Compound; Symmetry; System; Theory; Remark; Real part of the complex refractive index at 589 nm
LaCePt8; P4/mmm; 1 + 1 superlattice; PBEsol; doubtful; 3.725